Simulation summary

| compound | space group | system | theory | calculated energy gap [eV] |
|---|---|---|---|---|
| AlB$_2$PAs$_2$ | #44 | (100) slab, 3.5-Å-thick slab | HSE12s | 2.2 |
| VPt$_4$ intermetallic | #87 | (110) slab, 4.3-Å-thick slab | r²SCAN+SOC | 0.0 |